DFT results

Calculations on Ag2ClBr (space group P4/nmm) with PET-MAD-S 1.6 (machine-learned potential) yield a lowest ω_opt(Γ) (< 0 if imaginary) of 10.88 cm^-1.

With DFT (r2SCAN), we obtain for ReMoO6 (space group P2/m) an enthalpy of formation of -1.86 eV per atom.